First-principles data

hydroxylated (0001) surface of α-Al₂O₃ with a bridging OH density of 15.3 nm⁻², Al atom (in AlBr; bonded to Br, and to 3 O of the surface) of the adsorbed product of the step O-H* + O-AlBr2* → (O)2AlBr* + HBr (earlier: AlBr3 monomer binds at O-H and loses Br as HBr), coverage 0.73 per nm²; PBEsol ΔSCF on r²SCAN+rVV10 geometries (remark: not checked against measurements; the product may have lower forms); Al 2p3/2 chemical shift referenced to the aluminum atom bonded to 3 Br in the free AlBr₃ molecule -4.34 eV